Simulation summary

Crystal, Symmetry, Method, Remark, Result
Sr2AlFeO6, Fm-3m, r²SCAN, not the ground state, density 5.481 g/cm³; mean distance to the nearest neighbour 2.026 Å; lattice constant a 7.542 Å; mean distance from Fe to its 6 nearest neighbours 1.860 Å; mean distance from Al to its 6 nearest neighbours 1.911 Å
MnYSi, P4/nmm, rVV10, -, volume 18.4 Å³ per atom
ZnAg₂F₄, I4̄, HSE06, -, lowest optical phonon at the zone centre (negative if imaginary) 32.35 cm⁻¹
Pt₂Nb, I4/mmm, BLYP, -, lowest optical phonon at the zone centre (negative if imaginary) 86.16 cm⁻¹